First-principles data

clean W(110), reaction NMe2* → MeN=CH2* + H* (ligand's decomposition on a metal; following HNMe2 → NMe2* + H), surface supercell of 1.13 nm² by r2SCAN+rVV10 => QTAIM (Bader) charge of the reacting C atom at the transition state 0.10 e, QTAIM (Bader) charge of the reacting N atom at the transition state -1.21 e, QTAIM (Bader) charge of the reacting H atom at the transition state -0.13 e
pristine RuAl(110) surface, etch step CH3F(g) → CH (on 2 Al and 2 Ru) + F (on 1 Al) + 2 H (each on 1 Al and 2 Ru) (CH3F breaking its C-F bond), cell area 1.00 nm² by r2SCAN+rVV10 (remark: other bonds change too; r2SCAN+rVV10's magnetism here may be an artefact; the saddle may be that of another motion) => TS Bader partial charge on the reacting C atom 0.40 e, TS Bader partial charge on the reacting F atom -0.68 e
α-cristobalite SiO2(101) with 4.9 single silanols per nm², reaction O-Si(OEt)3* + NH2 → O-Si(OEt)2(OCHMe)* + NH3 (hydrogen abstraction by a radical; following O-H* + Si(OEt)4 → O-Si(OEt)3* + EtOH; the grafted Si is bonded to one O of the surface), 1.63 nm² cell by r2SCAN+rVV10 (remark: charges from the smooth valence density) => Bader charge Q_B (reacting C, TS) 0.42 e, Bader charge Q_B (reacting H, TS) 0.22 e, Bader charge Q_B (reacting N, TS) -0.98 e